{"compound": "C₂H₇N₉O₃", "space_group": "#2", "method": "r2SCAN+rVV10", "minimum hydrogen–oxygen bond distance d_min [Å]": 0.98, "minimum hydrogen–nitrogen bond distance d_min [Å]": 1.03, "minimum oxygen–nitrogen bond distance d_min [Å]": 1.28, "distance between nearest nitrogen atoms [Å]": 1.29, "minimum carbon–nitrogen bond distance d_min [Å]": 1.33}
{"compound": "InSnS₃", "space_group": "#162", "method": "r2SCAN+rVV10", "minimum tin–sulfur bond distance d_min [Å]": 2.42, "minimum indium–sulfur bond distance d_min [Å]": 2.68}
{"compound": "Pr₂Pt₃Si₅", "space_group": "#72", "method": "DFT-r2SCAN", "minimum platinum–silicon bond distance d_min [Å]": 2.44, "minimum praseodymium–silicon bond distance d_min [Å]": 3.06}
{"compound": "SrZrO3", "space_group": "R-3", "method": "DFT-r2SCAN", "minimum zirconium–oxygen bond distance d_min [Å]": 2.06, "minimum strontium–oxygen bond distance d_min [Å]": 2.46}
{"compound": "Sc2IrPd3Ge4", "space_group": "P-4m2", "method": "DFT-r2SCAN", "minimum palladium–germanium bond distance d_min [Å]": 2.38, "minimum iridium–germanium bond distance d_min [Å]": 2.49, "minimum scandium–germanium bond distance d_min [Å]": 2.96}
{"compound": "TlSn₂Te₃", "space_group": "#71", "method": "r2SCAN+rVV10", "minimum tin–tellurium bond distance d_min [Å]": 3.09, "minimum thallium–tellurium bond distance d_min [Å]": 3.13}
{"compound": "ZrIr₅P", "space_group": "#123", "method": "DFT-r2SCAN", "minimum iridium–phosphorus bond distance d_min [Å]": 2.41, "minimum zirconium–iridium bond distance d_min [Å]": 2.80}
{"compound": "C₆H₁₂N₆O₁₀Zn", "space_group": "#2", "method": "r2SCAN+rVV10", "minimum oxygen–hydrogen bond distance d_min [Å]": 0.97, "minimum carbon–hydrogen bond distance d_min [Å]": 1.08, "minimum oxygen–nitrogen bond distance d_min [Å]": 1.24, "minimum carbon–nitrogen bond distance d_min [Å]": 1.31, "distance between nearest carbon atoms [Å]": 1.39, "minimum zinc–nitrogen bond distance d_min [Å]": 2.06}
{"compound": "Rb₃ZnH₅", "space_group": "#140", "method": "DFT-r2SCAN", "minimum zinc–hydrogen bond distance d_min [Å]": 1.65, "minimum rubidium–hydrogen bond distance d_min [Å]": 2.88}
{"compound": "La₅Sn₃Se", "space_group": "#193", "method": "DFT-r2SCAN", "minimum lanthanum–selenium bond distance d_min [Å]": 3.02, "minimum lanthanum–tin bond distance d_min [Å]": 3.34}
{"compound": "YMn₃Ni₂", "space_group": "#65", "method": "DFT-r2SCAN", "minimum manganese–nickel bond distance d_min [Å]": 2.52, "minimum yttrium–nickel bond distance d_min [Å]": 2.97}
{"compound": "Cs₂TiPo₃", "space_group": "#63", "method": "r2SCAN+rVV10", "minimum titanium–polonium bond distance d_min [Å]": 2.67, "minimum cesium–polonium bond distance d_min [Å]": 3.85}
{"compound": "Ba₃Sr₂Au₂", "space_group": "#12", "method": "DFT-r2SCAN", "minimum strontium–gold bond distance d_min [Å]": 3.20, "minimum barium–gold bond distance d_min [Å]": 3.33}
{"compound": "SrO", "space_group": "P63/mmc", "method": "DFT-r2SCAN", "minimum strontium–oxygen bond distance d_min [Å]": 2.57}
{"compound": "Sc6FeAg2", "space_group": "Amm2", "method": "DFT-r2SCAN", "minimum scandium–iron bond distance d_min [Å]": 2.62, "minimum scandium–silver bond distance d_min [Å]": 2.88}
{"compound": "InTiS2", "space_group": "R-3m", "method": "DFT-r2SCAN", "minimum titanium–sulfur bond distance d_min [Å]": 2.42, "minimum indium–sulfur bond distance d_min [Å]": 2.87}
{"compound": "LiIn₂Br₃", "space_group": "#62", "method": "r2SCAN+rVV10", "minimum lithium–bromine bond distance d_min [Å]": 2.50, "minimum indium–bromine bond distance d_min [Å]": 3.16}
{"compound": "Zr2NiGeSi", "space_group": "C2/m", "method": "DFT-r2SCAN", "minimum nickel–silicon bond distance d_min [Å]": 2.27, "minimum nickel–germanium bond distance d_min [Å]": 2.43, "minimum zirconium–germanium bond distance d_min [Å]": 2.73, "minimum zirconium–silicon bond distance d_min [Å]": 2.79}
{"compound": "AgZn₃", "space_group": "#63", "method": "DFT-r2SCAN", "minimum silver–zinc bond distance d_min [Å]": 2.70, "distance between nearest zinc atoms [Å]": 2.70}
{"compound": "AcUZrO₆", "space_group": "#163", "method": "r2SCAN+U", "minimum zirconium–oxygen bond distance d_min [Å]": 2.11, "minimum uranium–oxygen bond distance d_min [Å]": 2.15, "minimum actinium–oxygen bond distance d_min [Å]": 2.56}
{"compound": "CaLaCuGe₃", "space_group": "#69", "method": "DFT-r2SCAN", "minimum copper–germanium bond distance d_min [Å]": 2.32, "minimum calcium–germanium bond distance d_min [Å]": 3.22, "minimum lanthanum–germanium bond distance d_min [Å]": 3.26}
{"compound": "CeAcSbO₂", "space_group": "#107", "method": "DFT-r2SCAN", "minimum cerium–oxygen bond distance d_min [Å]": 2.33, "minimum actinium–oxygen bond distance d_min [Å]": 2.47, "minimum cerium–antimony bond distance d_min [Å]": 3.56}
{"compound": "La₃IrPt", "space_group": "#12", "method": "DFT-r2SCAN", "minimum lanthanum–iridium bond distance d_min [Å]": 2.83, "minimum lanthanum–platinum bond distance d_min [Å]": 2.92}
{"compound": "NbRhSi", "space_group": "#62", "method": "DFT-r2SCAN", "minimum rhodium–silicon bond distance d_min [Å]": 2.38, "minimum niobium–silicon bond distance d_min [Å]": 2.68}